Simulation summary

## a-SiO2 slab with 4.1 surface OH per nm², reaction O-H* + HfCp2Cl2 → O-Hf(C5H5)Cl2* + CpH (HfCp2Cl2 = dichlorobis(cyclopentadienyl)hafnium), 1.45 nm² of surface per supercell
optB88-vdW//r2SCAN+rVV10 results
remark: not checked against measurements; includes a surface proton's move; one patch of a glass that a learned potential made; the slab has a lower form
ΔE, separated reactants → adsorbed products: -1.39 eV
overall energy change of reaction from isolated reactants to isolated products: -0.88 eV
energy cost of desorbing the volatile by-product: 0.51 eV

## amorphous In-Ga-Zn-O (In:Ga:Zn = 1:3:2), O atom (neighbours Ga at 1.90 Å (which has 4 O), Ga at 2.04 Å (5 O), Zn at 2.05 Å (4 O); 2.38 Å from the defect) at an O vacancy (charge +2; the missing O was bonded to 2 In, 1 Ga and 1 Zn; nearest metals In at 2.1 Å, Ga at 2.2 Å, Zn at 2.5 Å, Zn at 3.6 Å and In at 3.6 Å)
LAK on r2SCAN geometries results
remark: such values missed their lab check; a learned potential made the glass
NQCC C_Q for ¹⁷O: -3.70 MHz
ηQ: 0.57